## Sc6PtBi2 [P-62m, #189]
r²SCAN results
rigidity modulus: 39.5 GPa
elastic modulus: 101 GPa
Poisson's ratio: 0.28
density: 6.94 g cm⁻³
bulk modulus of elasticity: 75.1 GPa
Ranganathan–Ostoja-Starzewski anisotropy index: 0.26

## Y12Rh6Sn [Im-3, #204]
r²SCAN results
rigidity modulus: 34.5 GPa
elastic modulus: 88.2 GPa
Poisson's ratio: 0.28
density: 6.17 g cm⁻³
bulk modulus of elasticity: 66.1 GPa
Ranganathan–Ostoja-Starzewski anisotropy index: 0.01

## Ca3Al2Si2 [Immm, #71]
r²SCAN results
rigidity modulus: 38.7 GPa
elastic modulus: 93.3 GPa
Poisson's ratio: 0.21
density: 2.23 g cm⁻³
bulk modulus of elasticity: 51.4 GPa
Ranganathan–Ostoja-Starzewski anisotropy index: 0.27

## TiTa6Nb5 [Immm, #71]
r²SCAN results
rigidity modulus: 50.0 GPa
elastic modulus: 137 GPa
Poisson's ratio: 0.37
density: 12.3 g cm⁻³
bulk modulus of elasticity: 183 GPa
Ranganathan–Ostoja-Starzewski anisotropy index: 0.03

## BaPbF6 (barium hexafluoroplumbate(IV)) [R-3, #148]
r²SCAN results
rigidity modulus: 23.9 GPa
elastic modulus: 60.3 GPa
Poisson's ratio: 0.26
density: 6.32 g cm⁻³
bulk modulus of elasticity: 42.1 GPa
Ranganathan–Ostoja-Starzewski anisotropy index: 1.3

## CaY4Au5 [P4/mmm]
r²SCAN results
rigidity modulus: 31.1 GPa
elastic modulus: 82.8 GPa
Poisson's ratio: 0.33
density: 9.88 g cm⁻³
bulk modulus of elasticity: 82.4 GPa
Ranganathan–Ostoja-Starzewski anisotropy index: 0.00

## Cu2FeF6 [P21/c, #14]
r2SCAN+U results
rigidity modulus: 24.4 GPa
elastic modulus: 63.5 GPa
Poisson's ratio: 0.30
density: 4.46 g cm⁻³
bulk modulus of elasticity: 45.1 GPa
Ranganathan–Ostoja-Starzewski anisotropy index: 1.2

## BaPtZn3 [Pm-3m, #221]
r²SCAN results
rigidity modulus: 29.0 GPa
elastic modulus: 76.7 GPa
Poisson's ratio: 0.32
density: 7.52 g cm⁻³
bulk modulus of elasticity: 71.4 GPa
Ranganathan–Ostoja-Starzewski anisotropy index: 8.7

## Mg2Au3Ga [P-3m1]
r²SCAN results
rigidity modulus: 17.0 GPa
elastic modulus: 48.1 GPa
Poisson's ratio: 0.42
density: 11.4 g cm⁻³
bulk modulus of elasticity: 96.9 GPa
Ranganathan–Ostoja-Starzewski anisotropy index: 7.0

## La3SbI3 [I4132, #214]
r2SCAN+rVV10 results
rigidity modulus: 14.9 GPa
elastic modulus: 38.9 GPa
Poisson's ratio: 0.30
density: 5.76 g cm⁻³
bulk modulus of elasticity: 32.4 GPa
Ranganathan–Ostoja-Starzewski anisotropy index: 3.8

## KYbP2O7 [P21/c]
r²SCAN results
rigidity modulus: 25.0 GPa
elastic modulus: 61.4 GPa
Poisson's ratio: 0.23
density: 3.82 g cm⁻³
bulk modulus of elasticity: 35.6 GPa
Ranganathan–Ostoja-Starzewski anisotropy index: 2.5

## ScZrCu4Al2 [P4/mmm, #123]
r²SCAN results
rigidity modulus: 59.4 GPa
elastic modulus: 155 GPa
Poisson's ratio: 0.30
density: 6.26 g cm⁻³
bulk modulus of elasticity: 130 GPa
Ranganathan–Ostoja-Starzewski anisotropy index: 0.70